reaction NbI5(g) + 13/2 SiH3Cl(g) → NbSi2(s) + 5/4 SiI4(g) + 13/4 SiH2Cl2(g) + 13/2 H2(g)
functional: ωB97M-V with measured sublimation enthalpies and rev-vdW-DF2's formation energy of the solid
remark: this method missed its lab check
ΔHr at 298 K: -3.73 eV

pseudomorphic Ir on Pd(111)
functional: rev-vdW-DF2
remark: the same calculation in r2SCAN+rVV10 missed its lab check on wetting
ΔE per atom for adding monolayer 1 from unstrained bulk metal (< 0 for wetting): 0.61 eV
energy per atom to add ML 2, referenced to strain-free bulk metal: -0.08 eV
energy per atom to add ML 3, referenced to strain-free bulk metal: -0.05 eV
energy per unit area to cover the bare substrate with one monolayer taken from the bulk metal: 1.48 J/m²
adsorption energy per atom of the first monolayer, free-atom reference (positive = exothermic): 7.09 eV
E_buried − E_overlayer per film atom, for the first monolayer under the top substrate layer: -0.37 eV

HF attack on a Sc(OH)2(H2O)-OSc(OH)2(H2O) cluster representing Sc2O3 with Sc–O bond rupture in aqueous medium, alternative path (not the lowest found) with the incoming ligand adding to the metal first, 3 extra explicit waters, 1 M etchant
functional: ωB97M-V/SMD//B3LYP-D4
remark: this method missed its lab check; the metal has fewer neighbors than in many solids, so may react far more easily than its film; the metal may hold too few waters; ωB97M-V's barriers on metals are below measured ones; forms with a further bridge, which can be much lower, were left out
Gibbs free energy barrier at 25 °C (largest rise from the reactants or any preceding minimum): 55.1 kJ/mol

gaseous Se(SH)2, name: bis(sulfanyl)selenium
functional: ωB97M-V//ωB97X-D3(BJ)
remark: not checked against measurements
vertical ionization energy: 9.37 eV
AIE: 8.58 eV
adiabatic electron affinity: 1.11 eV
vertical photodetachment energy of the anion: 2.49 eV

HfAl (Cmcm), interstitial Al, in an open site, not as a dumbbell, lowest such form found
functional: r2SCAN meta-GGA
relaxation volume in a 96-site supercell: 20.2 Å^3

substrate-free HfO2 film with a thickness of 6 cation layers, cut parallel to the (001) plane of the polar Pca21 crystal, polar c axis, 1×2 cell, 2 OH⁻ on the P+ face, 2 H⁺ on the P− face and 1 Ce_Hf per 52 Å², Ce in the P− surface cation layer
functional: r2SCAN+rVV10
remark: this method missed its lab check; includes a lasting rearrangement of the host with the dopants in the middle
segregation energy from the film's middle (negative if favorable): -1.075 eV per Ce

cubic CoSi2 (cobalt disilicide) (Fm-3m, #225), unsupported 3.07-nm-thick nanosheet with (111) faces, made, 30-atomic-layer slab, both surfaces Si-terminated, unrelaxed spacing of 0.77 Å to the subsurface Co layer, ordered N adlayer (8.2 atoms/nm²) on the top surface, T = 300 K, transport along [1-21]
functional: RPBE on rescaled r2SCAN geometries
remark: not checked against measurements
Sharvin conductance per unit width: 27.3 G₀/nm
Sharvin conductance per unit cross section GSh/A: 0.681 ×10¹⁵ S/m²
(G_bal/A)/(G_bal/A)_bulk: 0.853
relative conductivity σ/σ_bulk (constant-τ approximation, same τ for both): 0.654
ballistic conductance normalized to the clean-film value in the same crystallographic direction: 0.921

amorphous Ga-Zn oxide (Ga:Zn = 1:5), O atom (bonded to 4 Zn; 3.05 Å from the defect) at an O vacancy (charge +2; the missing O was bonded to 4 Zn; nearest metals Zn at 2.1 Å, Zn at 2.3 Å, Zn at 2.3 Å, Zn at 2.4 Å and Zn at 2.9 Å)
functional: LAK on r2SCAN geometries
remark: such values missed their lab check; a learned potential made the glass
nuclear quadrupole coupling constant C_Q of ¹⁷O: 1.77 MHz

rearranged form of amorphous Si3N4 with F and NH, after replacing 5.2 N per nm² by 3 F each, reaction N(surface) + 3/2 F2(g) → 3 F(surface) + 1/2 N2(g), 1.16 nm² cell
functional: RPBE//r2SCAN+rVV10
remark: not checked against measurements; a rebuilt layer, which a real surface needn't reach; its edge-sharing tetrahedra may be unusually reactive; one patch of a glass that a learned potential made
mean ΔE_rxn from zero up to this coverage: -9.99 eV

Ag_6 cluster adsorbed on Ir(111), before reaction with the surface
functional: r2SCAN+rVV10
remark: this method missed its lab check
energy of the heaped or upright form less the flat-lying form: 0.57 eV

alpha-aluminum oxide, complex formed by the hydrogen interstitial and chlorine incorporated on the oxygen sublattice, charge +2, C1 symmetry, local vibrational mode: the highest of 3, mainly a stretch of O-H
functional: r2SCAN meta-GGA
fraction of the mode's kinetic energy localized on the defect's H atom: 0.94
mode kinetic energy fraction on O at 0.99 Å from the defect's H: 0.06
polar angle θ of the displacement relative to c (defect H): 39 °

Σ55 (756)[11-2] symmetric tilt grain boundary in bcc W
functional: RPBE
remark: not checked against measurements
work of separation into two free surfaces: 4.41 J/m²